Computed values

- Mo₃IrAgAl₃ (space group P3m1, #156): LDA (remark: doubtful: the average over energy may be far from the value at the Fermi level itself, and can even change the other way) N(E) within ~0.2 eV of EF 0.548 states/eV per atom
- Sr₂Ag₂SiGe (space group P4mm, #99): r2SCAN N(E) within ~0.2 eV of EF 0.543 states/eV per atom, unscreened plasma frequency along c 1.678 eV
- NbWMoC3 (space group Amm2): MS-B86bl N(E) within ~0.2 eV of EF 0.490 states/eV per atom
- MgRuGa (space group Pmmm, #47), biaxial ε∥ = +1.6%, (100) plane: HSE06 N(E) within ~0.2 eV of EF 0.389 states/eV per atom, average Fermi velocity 6.493 10⁵ m/s, E(ε) − E(0) 5.001 meV atom⁻¹, mean in-plane stress σ∥ (positive = tensile) 2.643 GPa
- TiWPtAl₃ (space group Amm2, #38), uniaxially strained by -3% along [010]: HSE06 N(E) within ~0.2 eV of EF 0.192 states/eV per atom, E(ε) − E(0) 6.589 meV atom⁻¹, σ (uniaxial, tension positive) -4.810 GPa
- Co2AlNi2 (space group C2/m): PBEsol N(E) within ~0.2 eV of EF 1.095 states/eV per atom, spin polarisation near the Fermi level -56.01 %, arithmetic mean of the Voigt and Reuss shear moduli 87.84 GPa, Hill Young's modulus EH 230.4 GPa, largest on-site spin moment 1.328 μB, Poisson's ratio (Hill) 0.312
- InBi (space group P4/nmm), +2.4% biaxial strain in the (001) plane: r2SCAN (remark: doubtful: it relaxed to a cell whose proportions differ from the given one's by over 8%) N(E) within ~0.2 eV of EF 0.294 states/eV per atom, average Fermi velocity 6.433 10⁵ m/s, E(ε) − E(0) 4.115 meV atom⁻¹, mean in-plane stress σ∥ (positive = tensile) 0.928 GPa
- AlBNP (space group Pmm2, #25): MS-B86bl N(E) within ~0.2 eV of EF 0.151 states/eV per atom, average Fermi velocity 8.918 10⁵ m/s
- ZrPtSe₂Te₂ (space group P3m1, #156), uniaxially strained by +0.75% along [112̄0]: r2SCAN N(E) within ~0.2 eV of EF 0.162 states/eV per atom
- TaB₄ (space group P6₃/mmc, #194): TM N(E) within ~0.2 eV of EF 0.239 states/eV per atom
- ZrHfAg (space group P4/nmm, #129), using the ZrTaAg cell parameters: HSE06 N(E) within ~0.2 eV of EF 0.944 states/eV per atom
- Co₃GaAl₂ (space group P4/mmm, #123): r2SCAN-L N(E) within ~0.2 eV of EF 0.532 states/eV per atom
- Mg₃Y₃CuSi₂ (space group P6̄2m, #189): PBEsol N(E) within ~0.2 eV of EF 0.300 states/eV per atom, arithmetic mean of the Voigt and Reuss shear moduli 53.64 GPa, Hill Young's modulus EH 129.8 GPa, elastic constant C11 136.2 GPa, elastic constant C12 29.36 GPa, elastic constant C13 56.92 GPa
- purple plague (AuAl₂), biaxial ε∥ = -0.5%, (111) plane: r2SCAN N(E) within ~0.2 eV of EF 0.293 states/eV per atom, average Fermi velocity 11.20 10⁵ m/s, E(ε) − E(0) 0.480 meV atom⁻¹, mean in-plane stress σ∥ (positive = tensile) -0.921 GPa
- TiWAl (space group I4mm, #107): PBEsol N(E) within ~0.2 eV of EF 1.035 states/eV per atom, average Fermi velocity 2.361 10⁵ m/s, arithmetic mean of the Voigt and Reuss shear moduli 42.94 GPa, Hill Young's modulus EH 118.7 GPa, elastic constant C11 205.8 GPa, elastic constant C12 201.0 GPa
- PtRhCuAl (space group P4₂/mmc, #131): HISS N(E) within ~0.2 eV of EF 0.248 states/eV per atom
- Sn₃Si₇ (space group I4̄m2, #119), pressure: 1 GPa: PBEsol N(E) within ~0.2 eV of EF 0.149 states/eV per atom
- Tl₄SbAsBi₂ (space group I4̄, #82): r2SCAN+SOC N(E) within ~0.2 eV of EF 0.145 states/eV per atom
- SrCu₂GeSi (space group I4mm, #107), using the SrAg₂GeSi cell parameters: LDA N(E) within ~0.2 eV of EF 0.371 states/eV per atom
- TaNb (space group Fd3̄m, #227): BEEF-vdW N(E) within ~0.2 eV of EF 1.452 states/eV per atom, average Fermi velocity 5.250 10⁵ m/s, arithmetic mean of the Voigt and Reuss shear moduli 52.07 GPa, Hill Young's modulus EH 142.7 GPa, elastic constant C11 258.8 GPa, elastic constant C12 144.8 GPa
- Ti (space group P6/mmm, #191), uniaxially strained by -0.75% along [0001]: HSE06 N(E) within ~0.2 eV of EF 0.397 states/eV per atom, average Fermi velocity 2.157 10⁵ m/s, E(ε) − E(0) 0.766 meV atom⁻¹, σ (uniaxial, tension positive) -2.299 GPa
- HfW₃C₂As₂ (space group P3m1, #156): HSEsol+SOC N(E) within ~0.2 eV of EF 0.366 states/eV per atom
- Ta₂MoSi₂ (space group P4/mbm, #127): mBEEF N(E) within ~0.2 eV of EF 0.520 states/eV per atom
- Y₂CuAl (space group Fm3̄m, #225): PBEsol N(E) within ~0.2 eV of EF 0.911 states/eV per atom, average Fermi velocity 2.450 10⁵ m/s, arithmetic mean of the Voigt and Reuss shear moduli 32.24 GPa, Hill Young's modulus EH 83.81 GPa, elastic constant C11 96.63 GPa, elastic constant C12 56.38 GPa
- MoAs₂ (space group C2/m, #12): r2SCAN N(E) within ~0.2 eV of EF 0.329 states/eV per atom, arithmetic mean of the Voigt and Reuss shear moduli 94.96 GPa, Hill Young's modulus EH 235.2 GPa, Poisson's ratio (Hill) 0.239, isotropic aggregate VP 5.877 km/s, transverse elastic wave velocity in the polycrystal 3.443 km/s
- IrRhCdPb (space group F-43m): rSCAN N(E) within ~0.2 eV of EF 0.662 states/eV per atom, average Fermi velocity 3.690 10⁵ m/s
- Ru₈Ga (space group I4/mmm, #139), using the Cu₈Ga cell parameters: PBEsol N(E) within ~0.2 eV of EF 0.692 states/eV per atom
- NbMo3 (space group Immm), at 8 GPa: r2SCAN+SOC N(E) within ~0.2 eV of EF 0.469 states/eV per atom, average Fermi velocity 7.750 10⁵ m/s
- TaRh (space group P2₁/m, #11): WC N(E) within ~0.2 eV of EF 0.672 states/eV per atom, average Fermi velocity 4.549 10⁵ m/s
- WMoSiGe3 (space group Amm2): PBEsol N(E) within ~0.2 eV of EF 0.198 states/eV per atom, arithmetic mean of the Voigt and Reuss shear moduli 159.9 GPa, Hill Young's modulus EH 377.0 GPa, Drude plasma energy ħω_p averaged over directions 2.449 eV, directionally averaged resistivity–mean free path product 50.35 10⁻¹⁶ Ω m², Poisson's ratio (Hill) 0.178
- Mo2AuC (space group P63/mmc), on the lattice of Nb2AuC: r2SCAN N(E) within ~0.2 eV of EF 0.670 states/eV per atom
- HfPt₂Ga (space group P6₃/mmc, #194), biaxial ε∥ = +1.5%, (112̄0) plane: HISS N(E) within ~0.2 eV of EF 0.260 states/eV per atom, E(ε) − E(0) 7.852 meV atom⁻¹, mean in-plane stress σ∥ (positive = tensile) 4.877 GPa